1. PtPdGe2 (Pmc21), (010) surface, 6.3 Å film: WC (remark: doubtful: it includes the strain energy of another functional's geometry) γ_surf 1.84 J/m2
2. Sc2O3 (0001) (R-3c), t_film = 4.7 Å: GGA-PBE (remark: doubtful: it includes the strain energy of another functional's geometry) γ_surf 1.45 J/m2
3. CrMnTe2 (11-20) (P-3m1), t_film = 6.3 Å: GGA-PBE γ_surf 0.55 J/m2
4. BaAg2TiSe4 (001) (I222), t_film = 4.2 Å: LDA (remark: doubtful: it includes the strain energy of another functional's geometry) γ_surf 0.46 J/m2
5. Ga5NP3As (Imm2), (100) surface, 5.6 Å film: PET-OMat-S (machine-learned potential) γ_surf 0.74 J/m2
6. PbSnSSe (11-20) (R3m), t_film = 6.3 Å: vdW-DF-cx (remark: doubtful: it includes the strain energy of another functional's geometry) γ_surf 0.61 J/m2
7. CdHgSTe (P3m1), (11-20) surface, 8.9 Å film: GGA-PBEsol (remark: doubtful: it includes the strain energy of another functional's geometry) γ_surf 0.15 J/m2
8. PdNiIn3 (11-20) (P3m1), t_film = 8.9 Å: PET-OMat-S (machine-learned potential) γ_surf 0.77 J/m2
9. B2 TiZn (Pm-3m), (110) surface, 4.4 Å film: LDA (remark: doubtful: it includes the strain energy of another functional's geometry) γ_surf 2.08 J/m2
10. LuNiZnIn (110) (F-43m), t_film = 6.9 Å: GGA-PBEsol γ_surf 1.21 J/m2
11. MnAs (001) (Pnma), t_film = 8.9 Å: GGA-PBEsol γ_surf 1.65 J/m2
12. Ru2CoSn (110) (Fm-3m), t_film = 4.3 Å: GGA-PBEsol γ_surf 1.73 J/m2
13. akimotoite (MgSiO3), (0001)-oriented surface, t_film = 13.7 Å: revTPSS (remark: doubtful: it includes the strain energy of another functional's geometry) γ_surf 1.15 J/m2
14. GaCl2 (001) (Pnna), t_film = 9.5 Å: PET-MAD-S 1.6 (machine-learned potential) γ_surf 0.07 J/m2
15. InGaAl2N4 (100) (I-4), t_film = 11.5 Å: GGA-PBE γ_surf 2.42 J/m2
16. Cs2NaScF6 (110) (Fm-3m), t_film = 6.1 Å: LDA γ_surf 0.47 J/m2